{"compound": "zincblende Si₀.₅Ge₀.₅", "system": "Fe substituting for Si, an ordered alloy, charge 0, spin 2, about C3v symmetry, nucleus: Ge with 3 Si at 2.38 to 2.41 Å and 1 Fe at 2.43 Å, 2.43 Å from the atom with the most spin, mean of 3 alike", "method": "DFT-HSE06", "remark": "the isotropic part lacks core polarization", "⁷³Ge principal hyperfine coupling constant of smallest magnitude [MHz]": -5.34, "⁷³Ge principal hyperfine coupling constant of intermediate magnitude [MHz]": -5.64, "largest-magnitude principal value of the ⁷³Ge hyperfine tensor [MHz]": -8.34}
{"compound": "Ge", "system": "substitutional Sn next to an interstitial H atom, at the measured lattice, charge 0, spin 1/2, about C3v symmetry, nucleus: Ge with 4 Ge at 2.45 Å, 6.26 Å from the atom with the most spin, mean of 3 alike", "method": "DFT-HSE06", "remark": "this charge is never the stable one; sensitive to the k-mesh; the isotropic part lacks core polarization", "⁷³Ge principal hyperfine coupling constant of smallest magnitude [MHz]": -4.71, "⁷³Ge principal hyperfine coupling constant of intermediate magnitude [MHz]": -4.83, "largest-magnitude principal value of the ⁷³Ge hyperfine tensor [MHz]": -6.74}